DFT results

We ran r2SCAN+D4 on the (001) surface plane of Dy3NSe3 (Pnma, no. 62) and found that its surface energy σ is 0.56 J/m^2. When the (010) surface plane of Be2GeSiN4 (Pc, no. 7) is calculated with r2SCAN+rVV10, the ionisation energy is 5.75 eV. We ran r2SCAN+rVV10 on MgRh6SiP3 (P-6m2) and found that its shear modulus G is 74 GPa and its modulus of elasticity is 201 GPa. We ran r2SCAN+rVV10 on Sr2IrZn (R3m, no. 160) and found that its energy of exfoliation is 36.2 meV/Å^2 and its non-dispersion part of the exfoliation energy is 28.3 meV/Å^2. We ran PBEsol on the (151) surface plane of NbMoB (Cmcm, no. 63) and found that its E_vac − E_F is 3.93 eV. When Bi16O16(CO3)(SO3)7 (P1) is calculated with HSE06, the theoretical direct band gap is 3.67 eV, the theoretical fundamental gap including spin–orbit effects is 2.99 eV, the ρ is 7.51 g cm⁻³ and the decomposition energy ΔE_d (compound minus competing phases) is 69 meV/atom. When SrSi6N8 (Imm2, no. 44) is calculated with r2SCAN, the ρ is 3.48 g cm⁻³, the decomposition energy ΔE_d (compound minus competing phases) is -4 meV/atom and the crystal binding energy relative to isolated atoms is 5.83 eV atom⁻¹. We ran HSE06 on CdAl4As4S (R3m, no. 160) and found that its net spin moment is 0.00 Bohr magnetons per atom. We ran the study of a defect (r2SCAN, against HSE06's band edges) on a cadmium-for-boron substitution in chalcopyrite CuBSe2 (I-42d, no. 122) and found that its defect formation energy for a midgap Fermi level, minimized over the allowed atomic chemical potentials is 0.76 eV. We ran r2SCAN on BaTa2O6 (P-31m, no. 162) (remark: without LO-TO splitting) and found that its top zone-centre optical mode is 773 1/cm. We ran r2SCAN on MoTc2P12 (C2/c, no. 15) and found that its heat of formation is -0.40 eV atom⁻¹. We ran r2SCAN+rVV10 on Ag7Ga5 (C2/m, no. 12) and found that its degree of elongation of the equilibrium particle shape is 1.07, its Wulff shape flatness is 1.11, its fractional area of the dominant set of symmetry-equivalent faces on the Wulff polyhedron is 30 %, its average surface energy of the equilibrium crystal shape is 0.943 J/m^2, its E_f of a 5 nm nanoparticle is 0.147 eV atom⁻¹ and its Wulff crystal sphericity is 0.93. When the (001) surface of Zn8ScIn8Al7O32 (Fmm2) is calculated with r2SCAN, the surface energy σ is 1.32 J/m^2. We ran HSE06 with spin-orbit coupling where it matters, at 300 K on Ga2SiTe (I-42d, no. 122) and found that its hole density-of-states effective mass (HSE06) is 0.31 m₀. When Y6Rh2C (P2_1/c, no. 14) is calculated with r2SCAN, the K_0 is 65 GPa. We ran r2SCAN on the (001) surface plane of ReAl (P4/nmm, no. 129) and found that its E_vac − E_F is 2.60 eV.